CH3CHCHC(ads) → CH3CCHC(ads) + H(ads) on CoSi2(110) with mixed Co/Si termination by r²SCAN+rVV10//rev-vdW-DF2 (remark: the same calculation in rev-vdW-DF2 missed its lab check) => transition-state energy relative to the adsorbed reactant 0.59 eV
surface reaction acac* → CH3C(O)CHC(CH2)O* + H* on Ni2Al3(10-11), Al termination, acac: acetylacetonate by RPBE//rev-vdW-DF2 => transition-state energy relative to the adsorbed reactant 0.92 eV